Simulation summary

Within r2SCAN+rVV10, a free-standing (011) film of 8 cation layers cut from monoclinic (P21/c) Hf0.5Zr0.5O2 (Hf and Zr in alternate planes, with 1 H2O taken up on each face per 38 Å² cell) (remark: not checked against measurements) is found to have an effective coordination number in cation layer 1 (counted from the surface, mean of both faces) of 5.8, an effective coordination number in cation layer 2 (counted from the surface, mean of both faces) of 6.65, an effective coordination number in cation layer 3 (counted from the surface, mean of both faces) of 6.8 and an effective coordination number in cation layer 4 (counted from the surface, mean of both faces) of 6.7. a free-standing (101) film of 6 cation layers cut from polar orthorhombic (Pmn21) HfO2 (indexed on a 3.4 × 5.1 × 3.8 Å cell, with 1 × (F⁻ added on the positive face and O replaced by F on the negative face) per 26 Å² cell) was studied in r2SCAN+rVV10 (remark: not checked against measurements; it may have no barrier to the lower form; only metastable), where its effective coordination number in cation layer 1 (counted from the polarization's positive face) equals 5.4, its effective coordination number in cation layer 2 (counted from the polarization's positive face) equals 6.8, its effective coordination number in cation layer 3 (counted from the polarization's positive face) equals 6.7, its effective coordination number in cation layer 4 (counted from the polarization's positive face) equals 6.8, its effective coordination number in cation layer 5 (counted from the polarization's positive face) equals 6.8 and its effective coordination number in cation layer 6 (counted from the polarization's positive face) equals 5.8. Within r2SCAN+rVV10, a slab model of the monoclinic ZrO₂ (001) surface (P21/c, free-standing, 6 cation layers) (surface peroxide formed by adding 1 O to each face of the 27 Å² cell) (remark: not checked against measurements) is found to have an effective coordination number in cation layer 1 (counted from the surface, mean of both faces) of 5.9, an effective coordination number in cation layer 2 (counted from the surface, mean of both faces) of 6.4 and an effective coordination number in cation layer 3 (counted from the surface, mean of both faces) of 6.5.